Relaxed structures from a DFT study of Au on Ga's site at the Ga core of the 30° Shockley partial in GaAs (F-43m)

They can include metastable forms and reference structures, such as a clean host or a free molecule. Learned potentials proposed many of the starting structures, and made any amorphous part.

The defect in the dipole's cell (As288AuGa287, charge -2), relaxed in r2SCAN:
576
Lattice="21.4436 -19.6645 0.9696 20.3312 19.6645 -0.8532 0 0 16.0337" pbc="T T T"
As 12.496 9.419 -0.368
Ga 28.724 10.223 -0.283
As 17.2 6.131 -0.185
As 24.156 6.117 -0.152
Ga 19.52 6.943 -0.152
Ga 26.463 6.93 -0.204
As 19.49 9.394 -0.163
As 26.428 9.384 -0.207
Ga 14.831 10.243 -0.234
Ga 21.805 10.207 -0.157
As 14.843 12.693 -0.209
Ga 17.265 3.683 -0.12
Ga 24.226 3.663 -0.098
As 21.805 12.661 -0.121
Ga 17.171 13.501 -0.132
Ga 24.113 13.476 -0.148
As 24.14 15.93 -0.073
Ga 22.031 0.394 0.042
As 17.229 15.953 -0.042
Ga 19.555 16.768 -0.018
As 12.97 -0.453 0.141
Ga 15.215 0.417 0.051
Ga 26.856 -2.871 0.226
As 31.588 -3.598 0.33
Ga 12.987 -2.914 0.288
Ga 10.729 -6.304 0.472
Ga 31.586 -6.031 0.462
As 10.758 -3.894 0.478
As 8.392 -7.007 0.599
Ga 6.099 -2.9 0.723
Au 33.921 -2.811 0.841
As 6.139 -0.425 0.862
Ga 3.898 0.441 0.97
As 41.214 -0.43 1.106
Ga 38.911 0.389 1.171
As 4.218 2.884 1.206
Ga 6.577 3.692 1.267
As 34.178 -0.352 1.356
As 6.637 6.148 1.365
Ga 34.496 3.746 1.516
As 34.526 6.195 1.545
Ga 8.983 6.945 1.552
Ga 11.334 10.298 1.603
As 11.428 2.814 1.681
As 32.183 3.032 1.691
As 13.692 6.136 1.716
Ga 29.912 6.994 1.677
As 29.891 9.436 1.698
As 9.583 -0.618 1.766
Ga 13.744 3.683 1.794
Ga 27.692 3.668 1.849
As 27.626 6.128 1.792
Ga 16.022 6.953 1.802
As 16.002 9.403 1.782
As 22.964 9.386 1.842
Ga 18.325 10.22 1.838
Ga 25.273 10.199 1.806
As 25.265 12.651 1.836
As 25.39 2.848 1.909
As 18.437 2.854 1.908
Ga 20.751 3.668 1.918
As 20.684 6.12 1.86
Ga 22.998 6.932 1.853
As 18.338 12.673 1.873
Ga 20.654 13.488 1.895
As 23.223 -0.424 2.044
As 30.082 -0.411 1.952
Ga 25.531 0.392 2.004
As 20.708 15.944 1.976
Ga 23.02 16.771 1.959
As 16.278 -0.414 2.111
Ga 11.766 0.402 2.075
Ga 18.579 0.407 2.066
As 18.721 -16.799 2.218
Ga 21.027 -15.966 2.182
As 21.038 -3.687 2.186
Ga 16.408 -2.867 2.215
Ga 23.353 -2.876 2.186
As 21.102 -13.507 2.255
Ga 16.496 -12.666 2.319
Ga 23.419 -12.688 2.262
As 16.5 -10.215 2.339
As 23.445 -10.231 2.288
Ga 18.809 -9.404 2.292
Ga 25.769 -9.415 2.327
As 18.786 -6.952 2.274
As 25.762 -6.959 2.3
Ga 21.099 -6.14 2.254
As 14.116 -3.702 2.307
As 28.033 -3.674 2.279
Ga 30.381 -2.848 2.261
Ga 14.155 -6.156 2.354
Ga 28.09 -6.128 2.358
Ga 9.556 -3.007 2.409
Ga 32.215 0.682 2.354
As 30.454 -10.248 2.473
Ga 11.876 -9.44 2.471
As 11.861 -6.995 2.498
As 32.804 -6.899 2.501
Ga 7.233 -6.2 2.617
As 7.253 -3.755 2.671
Ga 7.492 0.418 2.748
Ga 35.154 -6.085 2.771
As 35.212 -3.664 2.837
Ga 37.525 -2.919 2.979
As 2.831 -0.426 2.979
Ga 0.54 0.413 3.04
As 37.784 -0.447 3.167
Ga 35.504 0.399 3.247
As 7.795 2.831 3.259
As 35.625 2.885 3.486
Ga 10.169 3.595 3.606
As 10.165 6.078 3.589
Ga 33.38 6.993 3.568
As 12.499 9.416 3.636
Ga 31.085 3.859 3.706
As 31.048 6.275 3.693
Ga 12.495 6.947 3.693
Ga 28.738 10.223 3.722
As 14.929 2.856 3.842
As 28.848 2.854 3.843
As 17.194 6.123 3.822
Ga 26.471 6.941 3.801
As 19.494 9.391 3.842
As 26.435 9.395 3.799
Ga 14.839 10.22 3.784
As 14.859 12.668 3.805
As 21.923 2.849 3.931
Ga 17.258 3.671 3.891
Ga 24.229 3.664 3.906
As 24.165 6.119 3.853
Ga 19.516 6.938 3.857
Ga 21.81 10.208 3.851
As 21.82 12.665 3.884
Ga 17.181 13.488 3.89
Ga 24.131 13.486 3.858
As 24.184 15.946 3.93
Ga 22.067 0.398 4.039
Ga 28.935 0.364 3.964
As 17.267 15.941 3.994
Ga 19.576 16.768 4.01
As 19.769 -0.42 4.06
As 26.637 -0.426 4.052
Ga 15.058 0.413 4.085
As 22.18 -16.786 4.178
Ga 17.58 -15.955 4.242
Ga 24.506 -15.954 4.186
As 17.575 -3.689 4.216
As 24.518 -3.694 4.218
Ga 19.878 -2.871 4.182
Ga 26.838 -2.875 4.243
As 12.733 -0.432 4.197
As 17.643 -13.495 4.305
As 24.583 -13.498 4.269
Ga 19.949 -12.68 4.268
Ga 26.914 -12.68 4.328
As 19.964 -10.224 4.294
As 26.952 -10.22 4.345
Ga 22.28 -9.41 4.288
As 15.326 -6.961 4.343
As 22.262 -6.957 4.268
Ga 17.629 -6.141 4.28
Ga 24.584 -6.146 4.288
Ga 12.939 -2.881 4.299
As 13.048 -10.235 4.444
Ga 15.348 -9.41 4.355
Ga 29.289 -9.393 4.447
As 29.305 -6.924 4.391
As 31.684 -3.572 4.359
Ga 10.67 -6.14 4.489
Ga 31.644 -6.045 4.47
As 10.637 -3.659 4.501
As 8.384 -6.992 4.606
Ga 6.169 -2.901 4.723
Ga 34.099 -2.867 4.833
As 6.416 -0.437 4.819
Ga 32.263 0.652 4.841
Ga 4.086 0.416 4.941
As 41.156 -0.427 5.139
Ga 38.86 0.406 5.204
As 4.247 2.874 5.204
As 34.384 -0.433 5.281
Ga 6.594 3.682 5.259
As 6.648 6.143 5.362
Ga 34.513 3.764 5.5
As 32.232 2.978 5.648
As 34.531 6.205 5.557
Ga 8.989 6.941 5.552
Ga 11.337 10.271 5.613
As 11.386 2.789 5.711
As 13.68 6.116 5.728
Ga 29.903 7.01 5.721
As 29.887 9.448 5.722
Ga 13.724 3.656 5.812
Ga 27.68 3.673 5.828
As 27.62 6.134 5.802
Ga 16.017 6.929 5.815
As 16.009 9.379 5.792
As 22.965 9.382 5.849
Ga 18.332 10.203 5.847
Ga 25.273 10.193 5.815
As 25.261 12.644 5.85
As 30.251 -0.354 5.944
As 18.443 2.852 5.911
As 25.38 2.851 5.919
Ga 20.755 3.667 5.924
As 20.687 6.118 5.866
Ga 23 6.93 5.857
As 18.353 12.657 5.881
Ga 20.668 13.482 5.9
Ga 18.597 0.405 6.037
Ga 25.493 0.395 6.041
As 20.737 15.938 5.984
Ga 23.043 16.778 5.959
As 16.303 -0.42 6.057
As 23.196 -0.425 6.072
As 18.717 -16.79 6.23
Ga 21.027 -15.96 6.194
As 21.033 -3.688 6.203
Ga 16.407 -2.872 6.207
Ga 23.346 -2.877 6.201
As 21.101 -13.502 6.264
Ga 16.502 -12.666 6.325
Ga 23.418 -12.677 6.272
As 23.45 -10.221 6.296
Ga 18.809 -9.405 6.304
Ga 25.778 -9.404 6.337
As 18.784 -6.952 6.288
As 25.778 -6.946 6.306
Ga 14.158 -6.16 6.348
Ga 21.097 -6.141 6.267
As 14.116 -3.707 6.285
As 28.081 -3.657 6.272
Ga 30.425 -2.794 6.281
Ga 11.625 0.389 6.272
As 16.501 -10.215 6.353
Ga 11.875 -9.442 6.447
As 11.863 -7 6.44
Ga 28.112 -6.117 6.368
As 30.455 -10.25 6.48
As 32.799 -6.922 6.527
Ga 7.229 -6.213 6.636
Ga 9.524 -3.005 6.626
As 7.229 -3.772 6.716
Ga 35.148 -6.142 6.768
As 35.187 -3.686 6.891
As 2.874 -0.418 6.92
Ga 7.349 0.438 6.949
Ga 37.535 -2.886 6.965
Ga 0.579 0.416 6.999
As 37.704 -0.421 7.211
As 9.516 -0.612 7.257
Ga 35.396 0.43 7.338
As 7.757 2.857 7.287
As 35.598 2.896 7.492
Ga 10.148 3.611 7.627
As 10.156 6.088 7.601
Ga 33.369 6.996 7.579
As 12.499 9.411 7.648
Ga 31.094 3.723 7.683
As 31.068 6.18 7.687
Ga 12.493 6.942 7.702
Ga 28.722 10.225 7.737
As 14.95 2.852 7.849
As 28.819 2.876 7.841
As 17.206 6.118 7.831
Ga 26.462 6.931 7.813
As 26.428 9.385 7.81
Ga 14.839 10.213 7.779
As 14.864 12.668 7.804
Ga 29.012 0.426 7.909
As 21.916 2.848 7.943
Ga 17.268 3.673 7.897
Ga 24.224 3.664 7.918
As 24.154 6.118 7.865
Ga 19.524 6.935 7.865
As 19.498 9.386 7.853
Ga 21.812 10.201 7.86
As 21.816 12.655 7.896
Ga 17.194 13.484 7.885
Ga 24.121 13.474 7.869
As 24.153 15.929 7.944
As 26.704 -0.414 8.03
As 17.263 15.94 7.977
Ga 19.588 16.771 8.002
As 19.724 -0.418 8.078
Ga 15.215 0.416 8.067
Ga 22.028 0.395 8.057
As 22.192 -16.786 8.179
Ga 24.518 -15.956 8.185
As 17.553 -3.686 8.226
As 24.542 -3.685 8.218
Ga 19.858 -2.869 8.19
Ga 26.871 -2.865 8.241
As 12.97 -0.455 8.158
Ga 17.575 -15.968 8.256
As 17.636 -13.505 8.317
As 24.587 -13.5 8.269
Ga 19.945 -12.686 8.278
Ga 26.921 -12.691 8.331
As 19.966 -10.228 8.302
Ga 22.283 -9.41 8.298
As 22.27 -6.955 8.275
Ga 17.614 -6.14 8.289
Ga 24.594 -6.14 8.294
Ga 12.986 -2.915 8.305
As 26.953 -10.228 8.352
Ga 15.334 -9.412 8.365
As 15.308 -6.958 8.354
As 29.299 -6.932 8.406
As 31.647 -3.583 8.395
As 13.024 -10.217 8.454
Ga 29.289 -9.403 8.459
Ga 10.728 -6.303 8.49
Ga 31.637 -6.062 8.497
As 10.757 -3.893 8.495
As 8.392 -7.005 8.617
Ga 6.108 -2.9 8.739
Ga 34.013 -2.818 8.874
As 6.141 -0.425 8.879
Ga 3.901 0.442 8.989
As 41.221 -0.427 9.123
Ga 38.922 0.399 9.189
As 4.219 2.885 9.223
As 34.17 -0.375 9.317
Ga 6.579 3.691 9.284
As 6.637 6.147 9.383
Ga 34.492 3.734 9.535
As 34.523 6.183 9.561
Ga 8.983 6.938 9.569
Ga 11.335 10.262 9.627
As 11.428 2.812 9.697
As 32.191 2.985 9.702
As 13.692 6.13 9.733
Ga 29.91 6.991 9.697
As 29.89 9.434 9.717
As 9.584 -0.619 9.783
Ga 13.745 3.678 9.811
As 27.624 6.128 9.809
Ga 16.026 6.936 9.815
As 16.013 9.383 9.79
Ga 25.274 10.198 9.824
As 25.385 2.85 9.925
As 18.437 2.852 9.927
Ga 20.751 3.667 9.936
Ga 27.687 3.668 9.867
As 20.685 6.118 9.88
Ga 22.998 6.931 9.871
As 22.966 9.384 9.862
Ga 18.333 10.208 9.852
As 18.351 12.661 9.889
As 25.267 12.651 9.856
Ga 20.666 13.483 9.909
As 30.046 -0.419 9.972
Ga 25.523 0.395 10.022
As 20.728 15.938 9.992
Ga 23.035 16.771 9.974
As 16.278 -0.415 10.129
As 23.218 -0.424 10.059
Ga 11.766 0.4 10.091
Ga 18.579 0.405 10.085
As 18.726 -16.796 10.236
Ga 21.035 -15.965 10.199
As 21.033 -3.689 10.199
Ga 16.406 -2.867 10.232
Ga 23.346 -2.876 10.195
As 21.102 -13.507 10.272
Ga 16.494 -12.677 10.336
Ga 23.421 -12.687 10.279
As 23.447 -10.23 10.304
Ga 18.806 -9.41 10.308
Ga 25.774 -9.414 10.344
As 18.784 -6.956 10.289
As 25.767 -6.958 10.315
Ga 21.096 -6.142 10.269
As 14.114 -3.702 10.325
As 28.053 -3.68 10.29
Ga 30.39 -2.837 10.339
As 16.498 -10.223 10.356
Ga 14.153 -6.157 10.371
Ga 28.098 -6.134 10.386
Ga 9.558 -3.007 10.428
Ga 32.176 0.64 10.411
As 30.452 -10.254 10.494
Ga 11.873 -9.438 10.489
As 11.859 -6.994 10.516
As 32.798 -6.932 10.543
Ga 7.234 -6.198 10.636
As 7.255 -3.754 10.691
Ga 35.149 -6.153 10.767
As 35.193 -3.7 10.843
Ga 7.493 0.417 10.766
Ga 37.548 -2.906 10.961
As 2.83 -0.427 10.997
Ga 0.539 0.413 11.063
As 37.785 -0.447 11.18
Ga 35.493 0.341 11.306
As 7.795 2.829 11.276
As 35.613 2.844 11.493
Ga 10.169 3.592 11.622
As 10.164 6.074 11.607
Ga 33.377 6.987 11.584
Ga 31.089 3.831 11.72
As 31.05 6.252 11.703
Ga 12.494 6.938 11.711
As 12.497 9.405 11.66
Ga 28.736 10.225 11.739
As 17.193 6.123 11.843
Ga 26.469 6.941 11.82
As 26.434 9.395 11.817
Ga 14.839 10.205 11.776
As 14.863 12.648 11.8
As 21.922 2.849 11.95
As 28.842 2.849 11.859
As 14.928 2.856 11.861
Ga 17.257 3.671 11.911
Ga 24.227 3.663 11.926
As 24.163 6.119 11.873
Ga 19.516 6.938 11.875
As 19.493 9.391 11.863
Ga 21.809 10.208 11.869
As 21.819 12.664 11.905
Ga 17.181 13.486 11.891
Ga 24.13 13.485 11.877
Ga 28.918 0.362 12
As 17.253 15.937 11.99
As 24.185 15.945 11.951
Ga 19.567 16.764 12.005
As 19.768 -0.421 12.078
As 26.624 -0.431 12.066
Ga 15.058 0.414 12.102
Ga 22.066 0.397 12.057
As 22.181 -16.788 12.197
Ga 24.507 -15.955 12.204
As 17.574 -3.691 12.232
As 24.508 -3.699 12.22
Ga 19.877 -2.872 12.197
As 12.733 -0.432 12.215
Ga 17.572 -15.978 12.262
As 17.634 -13.513 12.323
As 24.581 -13.5 12.286
Ga 19.942 -12.691 12.285
Ga 26.913 -12.684 12.347
As 19.959 -10.232 12.31
Ga 22.275 -9.416 12.304
As 22.257 -6.962 12.282
Ga 24.578 -6.151 12.302
Ga 17.628 -6.143 12.295
Ga 12.94 -2.881 12.318
Ga 26.826 -2.88 12.25
As 26.949 -10.224 12.363
Ga 15.346 -9.414 12.371
As 15.324 -6.964 12.359
As 29.3 -6.932 12.417
As 31.661 -3.582 12.415
As 13.046 -10.239 12.458
Ga 29.286 -9.401 12.472
Ga 10.67 -6.139 12.508
Ga 31.64 -6.059 12.515
As 10.638 -3.659 12.52
As 8.384 -6.991 12.624
Ga 6.169 -2.901 12.743
As 6.416 -0.437 12.837
Ga 34.078 -2.887 12.886
Ga 32.262 0.615 12.898
Ga 4.085 0.414 12.959
As 41.142 -0.432 13.154
As 4.245 2.871 13.222
As 34.38 -0.458 13.34
Ga 38.841 0.393 13.252
Ga 6.592 3.679 13.277
As 6.645 6.138 13.38
Ga 34.511 3.749 13.516
As 34.528 6.194 13.567
Ga 8.986 6.938 13.569
Ga 11.33 10.277 13.632
As 11.385 2.79 13.729
As 32.23 2.956 13.667
As 13.678 6.118 13.749
Ga 29.905 7.005 13.73
As 29.889 9.444 13.733
Ga 13.724 3.657 13.83
Ga 27.68 3.672 13.848
As 27.62 6.132 13.817
Ga 16.013 6.942 13.83
As 15.998 9.395 13.807
Ga 25.271 10.194 13.833
As 25.38 2.848 13.936
As 18.442 2.854 13.931
Ga 20.755 3.668 13.943
As 20.686 6.12 13.885
Ga 22.998 6.931 13.876
As 22.963 9.383 13.869
Ga 18.323 10.213 13.862
As 25.259 12.645 13.869
As 18.34 12.666 13.898
Ga 20.656 13.486 13.915
As 30.232 -0.386 13.959
As 20.716 15.941 13.995
Ga 23.027 16.777 13.972
As 16.303 -0.42 14.075
As 23.196 -0.427 14.089
Ga 18.597 0.406 14.055
Ga 25.492 0.391 14.064
Ga 21.021 -15.966 14.211
As 21.033 -3.69 14.217
Ga 16.41 -2.872 14.225
Ga 23.346 -2.879 14.213
As 18.71 -16.798 14.252
As 21.095 -13.507 14.282
Ga 16.499 -12.672 14.343
Ga 23.412 -12.683 14.288
As 23.442 -10.228 14.312
Ga 18.807 -9.408 14.32
As 18.783 -6.954 14.304
As 25.761 -6.958 14.32
Ga 21.095 -6.143 14.283
As 14.118 -3.707 14.302
As 28.028 -3.673 14.272
Ga 30.362 -2.837 14.346
Ga 11.625 0.39 14.289
As 16.5 -10.219 14.368
Ga 25.768 -9.413 14.354
Ga 14.159 -6.16 14.364
Ga 28.09 -6.13 14.39
As 30.451 -10.257 14.502
Ga 11.876 -9.444 14.462
As 11.864 -7.001 14.456
As 32.799 -6.925 14.556
Ga 9.523 -3.005 14.645
Ga 7.227 -6.213 14.654
As 7.227 -3.772 14.736
Ga 35.157 -6.128 14.75
As 35.166 -3.725 14.88
As 2.868 -0.419 14.935
Ga 37.473 -2.914 14.957
Ga 0.57 0.41 15.016
Ga 7.349 0.438 14.966
As 37.67 -0.439 15.238
As 9.516 -0.611 15.274
As 7.757 2.857 15.304
Ga 35.368 0.445 15.433
As 35.607 2.916 15.505
Ga 10.147 3.614 15.645
As 10.156 6.09 15.618
Ga 33.373 6.994 15.593
Ga 31.09 3.731 15.699
As 31.069 6.186 15.696
Ga 12.49 6.951 15.721
Ga 29.024 0.421 15.937
As 14.95 2.855 15.867
As 28.821 2.873 15.856
As 26.71 -0.417 16.047
As 21.918 2.847 15.96
As 19.726 -0.418 16.096
As 22.185 -16.792 16.196
Ga 24.51 -15.962 16.202
As 17.558 -3.685 16.243
As 24.531 -3.688 16.234
Ga 19.864 -2.87 16.208
Ga 17.575 -15.953 16.275
As 17.64 -13.495 16.335
As 24.579 -13.509 16.285
Ga 19.946 -12.68 16.296
Ga 26.91 -12.702 16.347
As 19.967 -10.224 16.319
Ga 22.282 -9.41 16.315
As 22.267 -6.956 16.292
Ga 17.617 -6.139 16.306
Ga 24.589 -6.142 16.312
As 26.937 -10.245 16.368
Ga 15.335 -9.411 16.381
As 15.31 -6.958 16.37
As 29.273 -6.96 16.418
As 13.027 -10.218 16.468
Ga 29.266 -9.416 16.476
